Computed values

Within DFT-r2SCAN, a sheet of Ga2SeS (R3m) (3 layers) (remark: doubtful) is found to have a CBM depth below vacuum of 3.57 eV.

V₃Mo₂Rh (P4/mmm) was studied in MACE-MPA-0 (machine-learned potential), where its enthalpy of formation equals -0.20 eV atom⁻¹.

Within DFT-r2SCAN, Sr₃Al₂MoO₉ (P3̄m1) is found to have a calculated widest gap in the density of states around EF of 3.032 eV and a calculated highest occupied to lowest unoccupied eigenvalue gap of 1.683 eV.

La6ZnBi2 (P-62m) was studied in PET-OMat-S (machine-learned potential), where its mean atomic volume equals 33.6 Å³ per atom.

HfCoAs (Pnma) was studied in DFT-PBEsol, where its electronic DOS in a window of about ±0.4 eV centered on the Fermi energy equals 0.437 states/eV per atom.

The (110) surface of CaZnSn (F-43m) (11.7 Å film) was studied in optB88-vdW, where its workfunction equals 3.76 eV.

A bismuth-for-selenium substitution in NbW₃S₆Se₂ (Imm2) (1 of 4 replaced) was studied in DFT (LDA) (remark: doubtful: it includes the strain energy of another functional's geometry), where its energy of substitution equals 2.17 eV.

Pb₆SnS₇ (R3̄) was studied in DFT (LDA), where its enthalpy of formation equals -0.60 eV atom⁻¹.

An arsenic-for-oxygen substitution (6-fold site) in T′-phase lanthanum cuprate (1 of 20 replaced) was studied in DFT-HSE06, where its electronic DOS in a window of about ±0.4 eV centered on the Fermi energy equals 0.065 states/eV per atom.

Within DFT-HSE06, a neutral oxygen-site vacancy (site 5 of 5) in a sheet of B₂S₂O₉ (52-atom supercell) (remark: doubtful) is found to have a CBM depth below vacuum of 2.12 eV.

Within r²SCAN-L, an antimony-for-silicon substitution (site 2 of 4) in Mo₃Si₄C₇ (R3m) (25% Sb-doped) is found to have an electronic DOS in a window of about ±0.4 eV centered on the Fermi energy of 0.401 states/eV per atom.

SrLaSi₃ (Cmcm) was studied in optB88-vdW, where its electronic DOS in a window of about ±0.2 eV centered on the Fermi energy equals 0.547 states/eV per atom.

Within PBEsol+D3, GaAl₃SbPAs₂ (Amm2) is found to have a calculated band gap Eg of 0.62 eV.

Within DFT-r2SCAN, AgZn₄ (C2/m) is found to have an electronic DOS in a window of about ±0.4 eV centered on the Fermi energy of 0.265 states/eV per atom.

A copper-for-cobalt substitution (next to 4 Al and 4 Ga) in ordered CoGa₀.₇₅Al₀.₂₅ (P4/mmm) (1 of 16 replaced) was studied in DFT-PBEsol, where its lattice constant a equals 2.838 Å, its c lattice constant equals 11.42 Å, its average distance from the dopant site to its 8 nearest neighbors equals 2.493 Å and its relative variation of the volume per atom equals 0.886 %.

Fe₄Pt₂Pd₃ (100) (C2/m) (8.0 Å thick film) was studied in DFT-PBEsol, where its net spin moment equals 1.56 μ_B/atom.

Within SevenNet-0 (machine-learned potential), Ti₂AlO₅ (Cmcm) is found to have a K0 of 177 GPa.

A platinum-for-nickel substitution in NiIn₂Te₄ (I4̄) (1 of 5 replaced) was studied in DFT-HSE06 (remark: doubtful: the cells may be in different spin or electronic states, so their differences needn't come from the stated change), where its energy of substitution equals -0.80 eV.

TiNbMo₂N₄ (P6̄m2) was studied in DFT-PBEsol, where its electronic DOS in a window of about ±0.4 eV centered on the Fermi energy equals 0.391 states/eV per atom.

Within rVV10, a germanium-for-gallium substitution in CrGaSe₃ (P1̄) (1 of 6 replaced) is found to have a net spin magnetization integrated over the cell of 17 Bohr magnetons and a maximum spin magnetic moment on a single atom of 2.921 Bohr magnetons.

A nitrogen-for-sulfur substitution (site 1 of 3) in Cd₅ZnS₆ (P31m) (1 of 18 replaced) was studied in DFT-PBEsol (remark: doubtful), where its net spin magnetization integrated over the cell equals 0.246 Bohr magnetons and its maximum spin magnetic moment on a single atom equals 0.061 Bohr magnetons.

A neutral sulfur antisite on the lead site (site 2 of 3) in Pb₃Cd₃S₅Se (P1) (24-atom supercell) was studied in DFT-HSE06, where its calculated widest gap in the density of states around EF equals 1.870 eV and its calculated highest occupied to lowest unoccupied eigenvalue gap equals 1.870 eV.

Within HSEsol, pyrite-type iridium oxide is found to have an electronic DOS in a window of about ±0.4 eV centered on the Fermi energy of 0.516 states/eV per atom.

KAg3ZrS4 (P-43m) was studied in LAK, where its mean atomic volume equals 28.9 Å³ per atom.

Rb₂K₂CdP₂ (112̄0) (R3̄m) (8.7 Å thick film) was studied in DFT-r2SCAN, where its CBM depth below vacuum equals 2.16 eV.

A neutral C interstitial in HfTaPd6 (P63/mmc) (32-atom cell) was studied in TM, where its electronic DOS in a window of about ±0.4 eV centered on the Fermi energy equals 0.364 states/eV per atom.

A neutral magnesium-site vacancy (site 1 of 2) in MgHg₂Te₃ (P3m1) (48-atom supercell, referenced to the pure elements) was studied in SevenNet-0+D3(BJ) (machine-learned potential), where its energy of formation equals 2.08 eV.

An iron-for-ruthenium substitution in Ta₆VRu (I4/mmm) (1 of 4 replaced) was studied in DFT-PBEsol, where its energy of substitution equals 0.92 eV.

A neutral barium-site vacancy in Ba₄ScBi₃O₁₂ (Im3̄m) (40-atom supercell, referenced to the pure elements) was studied in DFT-PBEsol (remark: doubtful: the cell's symmetry or starting geometry may have kept it from a lower structure), where its energy of formation equals 6.20 eV.

A zirconium-for-titanium substitution (site 1 of 2) in Ti₄BiN₂S (P6̄m2) (1 of 16 replaced) was studied in r²SCAN+SOC, where its energy of substitution equals 0.04 eV.

Within vdW-DF-cx, NaAuSe₂ (010) (P2₁/c) (16.7 Å thick film) is found to have an E_vac − E_VBM of 4.64 eV.

Within MS-PBEl, CaCu₂Al₂ (100) (P4/nmm) (8.3 Å thick film) (remark: doubtful) is found to have an electronic DOS in a window of about ±0.2 eV centered on the Fermi energy of 0.512 states/eV per atom.